Simulation summary

Pt5TlSi in P4/mmm (r2SCAN structure) was studied in DFT-HSE06, where its mean Fermi velocity vF equals 7.75 ×10⁵ m/s. Within LAK, D024 ZrPd3 in P6_3/mmc (r2SCAN structure) is found to have a mean Fermi velocity vF of 6.03 ×10⁵ m/s. Within r2SCAN+SOC, Li2RhIn in F-43m (r2SCAN structure) is found to have a mean Fermi velocity vF of 8.34 ×10⁵ m/s. BaSn3 in P6_3/mmc (r2SCAN structure) was studied in LAK, where its mean Fermi velocity vF equals 10.4 ×10⁵ m/s. Within DFT-r2SCAN, TaRh2 in Pnma (r2SCAN structure, axes b < a < c) is found to have a mean Fermi velocity vF of 3.51 ×10⁵ m/s. Within r2SCAN+SOC, Ca2Ni3Ge2 in Pmma (r2SCAN structure, axes b < c < a) is found to have a mean Fermi velocity vF of 3.40 ×10⁵ m/s. A15 Mo3Ge in Pm-3n (r2SCAN structure) was studied in DFT-HSE06, where its mean Fermi velocity vF equals 7.47 ×10⁵ m/s. ScPt2In in Fm-3m (r2SCAN structure) was studied in r2SCAN+SOC (remark: the lattice has imaginary phonons at 295 K in one or more functionals), where its mean Fermi velocity vF equals 7.76 ×10⁵ m/s. fcc copper (r2SCAN structure) was studied in DFT-r2SCAN, where its mean Fermi velocity vF equals 11.5 ×10⁵ m/s. B2 LuHg (r2SCAN structure) was studied in r2SCAN+SOC, where its mean Fermi velocity vF equals 7.21 ×10⁵ m/s. Within r2SCAN+SOC, ZrCuSi in Pnma (r2SCAN structure, axes b < a < c) is found to have a mean Fermi velocity vF of 3.89 ×10⁵ m/s. Within DFT-PBEsol, Ni3S2 in R32 (r2SCAN structure) is found to have a mean Fermi velocity vF of 3.69 ×10⁵ m/s. Cs4Au7Sn2 in R-3m (r2SCAN structure) was studied in DFT-HSE06, where its mean Fermi velocity vF equals 6.08 ×10⁵ m/s. Within r2SCAN+SOC, YPt2B in P6_222 (r2SCAN structure) is found to have a mean Fermi velocity vF of 2.93 ×10⁵ m/s. Within LAK, hafnium dodecaboride (HfB12) in Fm-3m (r2SCAN structure) is found to have a mean Fermi velocity vF of 12.3 ×10⁵ m/s. Pd3Tl2Se2 in R-3m (r2SCAN structure) was studied in r2SCAN+SOC, where its mean Fermi velocity vF equals 3.91 ×10⁵ m/s. Lu3TlC in Pm-3m (r2SCAN structure) was studied in DFT-PBEsol (remark: its Fermi surface is small, so slight doping could change this greatly), where its mean Fermi velocity vF equals 3.09 ×10⁵ m/s. BaAu2In2 in Pnma (r2SCAN structure, axes b < a < c) was studied in DFT-r2SCAN, where its mean Fermi velocity vF equals 5.17 ×10⁵ m/s. Ba in Im-3m (r2SCAN structure) was studied in DFT-r2SCAN (remark: the structure isn't fully relaxed), where its mean Fermi velocity vF equals 4.36 ×10⁵ m/s. ScIr3B in Pm-3m (r2SCAN structure) was studied in LAK, where its mean Fermi velocity vF equals 4.78 ×10⁵ m/s. Within r2SCAN+SOC, AuTlSb in Pna2_1 (r2SCAN structure, axes c < a < b) (remark: without dispersion, so weakly bound layers or chains may lie too far apart) is found to have a mean Fermi velocity vF of 4.81 ×10⁵ m/s. Within LAK, ZrBi2 in Pnnm (r2SCAN structure, axes c < a < b) (remark: without dispersion, so weakly bound layers or chains may lie too far apart) is found to have a mean Fermi velocity vF of 3.80 ×10⁵ m/s. LiIr in P-6m2 (r2SCAN structure) was studied in DFT-PBEsol, where its mean Fermi velocity vF equals 8.06 ×10⁵ m/s. RhGa3 in P4_2/mnm (r2SCAN structure) was studied in r2SCAN+SOC, where its mean Fermi velocity vF equals 3.88 ×10⁵ m/s.